Computed values

Substitutional Sn on the Ga site at the Ga core of a Lomer dislocation in GaAs in F-43m (Burgers vector 1/2⟨110⟩, line along ⟨110⟩, glide plane (001), core structure: 5/7 ring, one defect per 16.0 Å of line) was studied in r2SCAN meta-GGA (remark: this method missed its lab check in Si; the clean dislocation would itself be charged; includes the potential of a charged line, which depends on the cell; the crystal between the cell's cores is strongly sheared), where its binding energy to the dislocation in charge state +1 (positive = attractive) equals 0.80 eV.